First-principles data

β-Si3N4 (0001) with surface densities of 6.0 nm⁻² for NH2 and 6.0 nm⁻² for NH, N atom (in a molecule with no bond to the surface; bonded to 2 C and Zr; accepting an H bond from N; one of 3 alike) of intact adsorbed ZrCp(NMe2)3, surface coverage 0.67 nm⁻² by r2SCAN+rVV10 → d_N-C 1.45 Å, d_N-Zr 2.07 Å, H···A hydrogen-bond length (accepted from N) 2.31 Å, vertical offset Δz from the highest non-H atom of the pre-adsorption surface 3.0 Å